Simulation summary

- FeTlAs (P4/mmm, no. 123): DFT (r2SCAN) mass density 8.32 g/cm³, cohesive energy E_c 3.24 eV per atom, density of states at the Fermi level 0.359 per eV per atom
- Na₂CoFeO₄ (P2/m, no. 10): DFT (r2SCAN) cell volume per atom 9.9 Å3/atom